[r2SCAN+rVV10] LaNi2Al3 [P6/mmm]: V_zz(Al) = -1.65 10²¹ V/m², aluminum quadrupole asymmetry parameter = 0.36, highest ²⁷Al NQR frequency = 1.71 MHz
[r2SCAN+rVV10] Al1 Lu2 [P63/mmc, no. 194], element: Al: V_zz(Al) = 0.58 10²¹ V/m², aluminum quadrupole asymmetry parameter = 0.00, ²⁷Al quadrupolar coupling constant = 2.05 MHz, highest ²⁷Al NQR frequency = 0.61 MHz